Calculated properties

the Ge3 Pd1 Sr1 (100) surface (I4mm) (terminated by Ge3 Pd1 Sr1 over Ge3 Pd1 Sr1) was studied in r2SCAN meta-GGA, where its outward relaxation of surface Sr atoms relative to the slab center equals -0.08 Å and its outward relaxation of surface Pd atoms relative to the slab center equals -0.21 Å.
Within r2SCAN meta-GGA, the Nb₂InC MAX phase (101̄0) surface (terminated by In (out of Nb₂In) over 2 Nb (out of Nb₂In) and 2 C) is found to have an outward relaxation of surface In atoms relative to the slab center of -0.02 Å.
Within r2SCAN meta-GGA, the Al1 Co2 Si2 (101̄0) surface (P3̄m1) (terminated by a half layer of Al over CoSi) is found to have an outward relaxation of surface Al atoms relative to the slab center of 0.04 Å.
the Ba2 Hf1 S4 (101) surface (I4/mmm) (terminated by a half layer of S over Ba) was studied in r2SCAN+rVV10, where its outward relaxation of surface S atoms relative to the slab center equals 0.09 Å.
the Ag1 Rb2 S4 V1 (011) surface (Fddd) (terminated by Rb over S) was studied in r2SCAN+rVV10, where its outward relaxation of surface Rb atoms relative to the slab center equals -0.21 Å.
the perovskite-type YRh₃B (110) surface (terminated by a half layer of Rh over YRhB) was studied in r2SCAN meta-GGA, where its outward relaxation of surface Rh atoms relative to the slab center equals -0.20 Å.
the Ga1 Rh1 Y1 (001) surface (Pnma) (terminated by Y over Rh) was studied in r2SCAN meta-GGA, where its outward relaxation of surface Y atoms relative to the slab center equals -0.13 Å.
the stannite-type Cu₂ZnSiTe₄ (101) surface (terminated by a half layer of Zn over Te) was studied in r2SCAN+rVV10, where its outward relaxation of surface Zn atoms relative to the slab center equals -1.95 Å.
Within r2SCAN meta-GGA, the As1 Ca1 O3 (001) surface (P1̄) (terminated by O (out of AsO₂) over AsO (out of AsO₂) and As) is found to have an outward relaxation of surface O atoms relative to the slab center of -0.23 Å.
the Ag1 Mg4 Zr1 (101) surface (P4/mmm) (terminated by Mg over Mg and ZrAg) was studied in r2SCAN meta-GGA, where its outward relaxation of surface Mg atoms relative to the slab center equals -0.09 Å.
Within r2SCAN+rVV10, the (0001) surface of BiInTe2 (R-3m) (ending in half a plane of In over Te) is found to have an outward relaxation of surface In atoms relative to the slab center of -0.15 Å.
Within r2SCAN meta-GGA, the Cu1 Si1 Ti1 (001) surface (Pnma) (terminated by Cu over Si) is found to have an outward relaxation of surface Cu atoms relative to the slab center of -0.09 Å.
Within r2SCAN+rVV10, the (011) surface of Ba2SiTe2Se2 (P21/m) (ending in BaTe over Se) is found to have an outward relaxation of surface Ba atoms relative to the slab center of -0.32 Å and an outward relaxation of surface Te atoms relative to the slab center of 0.00 Å.
The (101) surface of CrNbS5 (P21/m) (ending in S over S, S and S) was studied in r2SCAN+rVV10, where its outward relaxation of surface S atoms relative to the slab center equals 0.19 Å.
Within r2SCAN meta-GGA, the (0001) surface of Ti6O (P-31c) (ending in half a plane of O over 3 Ti) is found to have an outward relaxation of surface O atoms relative to the slab center of -0.26 Å.
Within r2SCAN meta-GGA, the Cu2 Li1 Si1 (111) surface (Fm3̄m) (terminated by a half layer of Li over Cu) is found to have an outward relaxation of surface Li atoms relative to the slab center of 0.15 Å.
Within r2SCAN+rVV10, the Al1 Ba1 Ga1 Se4 (110) surface (P4/nbm) (terminated by a half layer of Ba over Se) is found to have an outward relaxation of surface Ba atoms relative to the slab center of -0.49 Å.
Within r2SCAN meta-GGA, the Ga1 In2 Sc3 (100) surface (P4/mmm) (terminated by a half layer of In₂Ga over 3 Sc) is found to have an outward relaxation of surface In atoms relative to the slab center of -0.04 Å and an outward relaxation of surface Ga atoms relative to the slab center of -0.24 Å.
Within r2SCAN meta-GGA, a (110)-oriented surface of beta-Fe₂O(PO₄) (I4₁/amd) (terminated by a half layer of Fe₂O₄ over OP, Fe₂O₄ and OP, pattern: 1 of 2 that end so) is found to have an outward relaxation of surface Fe atoms relative to the slab center of -0.66 Å.
the arsenopyrite-type RhP₂ (100) surface (terminated by P over Rh) was studied in r2SCAN meta-GGA, where its outward relaxation of surface P atoms relative to the slab center equals -0.12 Å.
the O6 Ti2 V1 (101) surface (P4₂/mnm) (terminated by a half layer of V over O) was studied in r2SCAN+U, where its outward relaxation of surface V atoms relative to the slab center equals -0.35 Å.
Within r2SCAN meta-GGA, the stannite Cu₂BeSnS₄ (001) surface (terminated by a half layer of Cu over 2 S) is found to have an outward relaxation of surface Cu atoms relative to the slab center of -0.97 Å.
The (100) surface of VW2Al (Ama2) (ending in half a plane of W over VWAl) was studied in r2SCAN meta-GGA, where its outward relaxation of surface W atoms relative to the slab center equals -0.09 Å.
the Ru3 Sc2 Ta1 (010) surface (Cmmm) (terminated by Sc over Ru) was studied in r2SCAN meta-GGA, where its outward relaxation of surface Sc atoms relative to the slab center equals 0.00 Å.
the Al1 N1 Ti2 (101̄1) surface (R3̄m) (terminated by a half layer of Al over Ti) was studied in r2SCAN meta-GGA, where its outward relaxation of surface Al atoms relative to the slab center equals -0.32 Å.
Within r2SCAN meta-GGA, a (001)-oriented surface of paracostibite (CoSbS) (terminated by Sb over Co) is found to have an outward relaxation of surface Sb atoms relative to the slab center of -0.09 Å.
the rhombohedral perovskite LaGaO₃ (112̄0) surface (terminated by 2 O over O) was studied in r2SCAN meta-GGA, where its outward relaxation of surface O atoms relative to the slab center equals -0.22 Å.
the Br1 Cs1 F6 (112̄0) surface (R3̄) (terminated by F over F and F) was studied in r2SCAN meta-GGA, where its outward relaxation of surface F atoms relative to the slab center equals -0.01 Å.
Within r2SCAN meta-GGA, the Te4 Ti5 (110) surface (I4/m) (terminated by Te over Ti) is found to have an outward relaxation of surface Te atoms relative to the slab center of 0.03 Å.
the Bi1 La2 Pd2 (100) surface (P4/mbm) (terminated by La over Pd) was studied in r2SCAN+rVV10, where its outward relaxation of surface La atoms relative to the slab center equals -0.28 Å.
The (100) surface of SrCuSF (P4/nmm) (ending in SrCuSF over SrCuSF) was studied in r2SCAN meta-GGA, where its outward relaxation of surface Sr atoms relative to the slab center equals -0.11 Å, its outward relaxation of surface Cu atoms relative to the slab center equals -0.55 Å, its outward relaxation of surface S atoms relative to the slab center equals 0.08 Å and its outward relaxation of surface F atoms relative to the slab center equals 0.28 Å.
the ordered HgTe₀.₂₅Se₀.₂₅S₀.₅ (101) surface (I4̄2m) (terminated by a half layer of Te over Hg) was studied in r2SCAN+rVV10, where its outward relaxation of surface Te atoms relative to the slab center equals 0.13 Å.